Simulation summary

| Crystal | Symmetry | Functional | Result |
|---|---|---|---|
| W2MoGeC4 | P3m1 | HSE06 | DOS within ~0.2 eV of EF 0.341 states/eV per atom |
| SrScIn | P4/nmm | r2SCAN | DOS within ~0.2 eV of EF 0.337 states/eV per atom |
| WTaMoRu | P4mm | HSE06 | DOS within ~0.2 eV of EF 0.414 states/eV per atom; mean magnitude of the group velocity on the Fermi surface 4.598 10⁵ m/s |
| SrNi2Cd | R-3m | PBEsol | DOS within ~0.2 eV of EF 0.577 states/eV per atom; isotropic shear modulus μ (Hill approximation) 25.59 GPa; Young's modulus (Voigt–Reuss–Hill average) 67.53 GPa; second-order elastic constant C11 146.2 GPa; second-order elastic constant C12 80.29 GPa; second-order elastic constant C13 18.59 GPa |